AgAuZn₂ (space group Fm3̄m) was studied in LAK (remark: not checked against measurements), where its spin-summed Fermi surface area equals 35.6 Å⁻², its vF (Fermi-surface average) equals 15.1 ×10⁵ m/s and its density of states at the Fermi level equals 0.228 states/(eV atom).
Within r2SCAN with semicore states, a Ga atom (bonded to 5 O at 1.87 to 2.11 Å) in a-InGaZnO (In:Ga:Zn = 1:4:1) (defect-free, melt-quenched sample 2) (remark: such values missed their lab check; a learned potential made the glass) is found to have a ⁷¹Ga quadrupole coupling constant (C_Q) of -15.7 MHz.
A Ti atom (bonded to 4 O) of gaseous tetrakis(tert-butoxo)titanium (Ti(OtBu)4) (isolated molecule) was studied in HSE06 ΔSCF on r2SCAN+rVV10 geometries (remark: less sure for a transition metal in a compound), where its Ti 2p3/2 binding energy shift relative to Ti bonded to 4 Cl in gas-phase TiCl₄ equals -2.63 eV.
Within r2SCAN meta-GGA, the Cu_{Mo} defect in molybdenum (Mo) (remark: the same calculation in PBEsol missed its lab check) is found to have a V_rel of -3.2 Å³, a slope of the defect formation energy versus biaxial strain in the (110) plane (tensile positive) of 61 meV/% and a ∂E_form/∂ε for [100] uniaxial loading with free lateral relaxation, tensile strain positive of 28 meV/%.
Within r2SCAN meta-GGA, near-interface Hf interstitial in the m-HfO₂(001)/a-SiO₂ stack (1.1 Å deep in the amorphous SiO₂ measured from interface #2, number of O bonds 5 for charge +4 e and 6 for charge -2 e) (remark: one site in one model; a metastable level in HSE06; includes a wider rearrangement of the stack; the defect moves or rebonds away from this site; not converged with the cell's size; the same calculation in HSE06 missed its lab check) is found to have a (+4/+3) charge transition level above the VBM of monoclinic HfO₂ of 3.09 eV.
Within vdW-DF2, HF adsorbate on a clean RuAl(110) substrate (molecular adsorption, coverage 1.00 nm⁻²) (remark: the same calculation in r2SCAN+rVV10 missed its lab check; at best metastable, as a reacted form is lower in r2SCAN+rVV10) is found to have an Ead (negative values indicate attraction to the surface) of -0.22 eV.
Within HSE06 on r2SCAN geometries, an O atom (neighbours Ga at 1.89 Å (which has 4 O), Zn at 2.01 Å (4 O), Zn at 2.11 Å (4 O), In at 2.17 Å (5 O); 2.4 Å from the defect) at an O vacancy holding one H (charge +1; as H on metal; the missing O was bonded to 2 In and 1 Zn; nearest metals In at 2.1 Å, In at 2.1 Å, Zn at 2.3 Å, Ga at 2.9 Å and Zn at 3.1 Å) in amorphous InGaZnO4 (remark: such values missed their lab check; a learned potential made the glass; the structure isn't a minimum in HSE06) is found to have a ¹⁷O quadrupole coupling C_Q (eQV_zz/h) of -1.54 MHz and a quadrupole asymmetry parameter η of 0.81.
Within rev-vdW-DF2 with HSE06 band edges, the Sn_{Al} defect in aluminum antimonide (AlSb) (Δμi = 0 for all elements, relative to the elemental phases) (remark: not checked against measurements) is found to have an E_form (EF at midgap) of 0.91 eV and a ground-state defect charge for EF − EV = Eg/2 of 1 e.